First-principles data

Q: What does HSE06 hybrid DFT give for DyZnPO (R-3m)?
A: The D_calc is 6.93 g/cm^3 and the E_hull (compound itself excluded from the hull) is -33 meV/atom.

Task: estimate the r2SCAN meta-GGA result for Sr2Ta2O7 (Cmcm, No. 63).
Answer: D_calc 6.99 g/cm^3, E_hull (compound itself excluded from the hull) -11 meV/atom and E_coh 6.88 eV per atom

Q: What does r2SCAN meta-GGA give for Cs2SiB4O9 (C2, No. 5)?
A: The D_calc is 3.51 g/cm^3, the E_hull (compound itself excluded from the hull) is -10 meV/atom and the E_coh is 6.19 eV per atom.

Task: estimate the r²SCAN+rVV10 result for KIn2Bi2 (P-6m2, No. 187).
Answer: D_calc 6.08 g/cm^3, E_coh 2.47 eV per atom and N(EF) 0.362 per eV per atom

Q: What does r2SCAN meta-GGA give for Cs4Ca3F10 (I4/mmm, No. 139)?
A: The D_calc is 4.18 g/cm^3, the E_hull (compound itself excluded from the hull) is 0 meV/atom and the E_coh is 4.68 eV per atom.

Q: What does GGA-PBEsol give for Zr26PtP27 (Fm-3m)?
A: The D_calc is 5.85 g/cm^3, the E_hull (compound itself excluded from the hull) is 84 meV/atom and the N(EF) is 0.43 per eV per atom.

Q: What does r2SCAN meta-GGA give for Pt15B16As (Cm, No. 8) (spin polarization neglected)?
A: The D_calc is 13.87 g/cm^3, the E_coh is 5.97 eV per atom and the N(EF) is 0.184 per eV per atom.

Q: What does r2SCAN meta-GGA give for Ga4SnO8 (C2/m, No. 12)?
A: The D_calc is 5.79 g/cm^3, the E_hull (compound itself excluded from the hull) is 9 meV/atom and the E_coh is 4.86 eV per atom.

Task: estimate the r2SCAN meta-GGA result for L10 NiPt.
Answer: D_calc 16.06 g/cm^3, E_hull (compound itself excluded from the hull) -14 meV/atom, E_coh 5.30 eV per atom and N(EF) 1.01 per eV per atom

Q: What does r²SCAN+rVV10 give for InSiSe3 (R-3, No. 148)?
A: The D_calc is 5.05 g/cm^3, the E_hull (compound itself excluded from the hull) is -53 meV/atom and the E_coh is 3.73 eV per atom.

Q: What does rev-vdW-DF2 give for SbTe2 (P-3m1, No. 164)?
A: The D_calc is 6.55 g/cm^3, the E_hull (compound itself excluded from the hull) is 59 meV/atom and the N(EF) is 0.67 per eV per atom.

Q: What does r2SCAN meta-GGA give for Ta2Si (Pnma, No. 62)?
A: The D_calc is 13.30 g/cm^3, the E_coh is 7.44 eV per atom and the N(EF) is 0.309 per eV per atom.
In the lab, Ta2Si (tetragonal, I4/mcm) shows a density of 13.54 g/cm³ (theoretical density).